[mBEEF] CsRb4Br5 (space group I4/mmm, no. 139): electron effective mass = 0.42 m_e
[DFT-r2SCAN] Cs2SrSe2O8 (space group R-3m): electron effective mass = 0.51 m_e
[DFT-HSE06] BaAu2SnSe3S (space group P1, no. 1): electron effective mass = 0.37 m_e
[DFT-HSE06] Be3ZnTeS3 (space group R3m): electron effective mass = 0.35 m_e
[DFT (LDA)] HfSSe (space group C2/m, no. 12), two-dimensional (2D) nanosheet, 1-layer: electron effective mass = 0.33 m_e
[r2SCAN+D3(BJ)] InSbTe3 (space group Pnma, no. 62): electron effective mass = 0.30 m_e
[DFT-r2SCAN] In2Al10P4Bi3As5 (space group P1, no. 1) (remark: doubtful): electron effective mass = 0.34 m_e
[DFT-r2SCAN] Na3HClF (space group C2/m, no. 12): electron effective mass = 0.51 m_e
[SCAN+rVV10] YInGaN3 (space group P2_1, no. 4): electron effective mass = 0.33 m_e
[AM05] Ba4S3O (space group P-43m, no. 215): electron effective mass = 0.39 m_e
[DFT-PBEsol] SrHN (space group I4mm, no. 107): electron effective mass = 0.29 m_e
[r2SCAN+rVV10] Pb6Se2SBr6 (space group C2/m): electron effective mass = 0.30 m_e
[HISS+SOC] CuSe2Cl (space group P2_1/c, no. 14), two-dimensional (2D) nanosheet, 2-layer: electron effective mass = 1.41 m_e
[rVV10] MgPSe3 (space group R-3, no. 148) (remark: doubtful: two programs disagree under rVV10): electron effective mass = 0.58 m_e
[DFT-r2SCAN] Rb2SrZn2Se4 (space group C2/m): electron effective mass = 0.24 m_e
[DFT-HSE06] SnGeO3 (space group P2_1/c, no. 14), two-dimensional (2D) nanosheet, 1-layer: electron effective mass = 0.66 m_e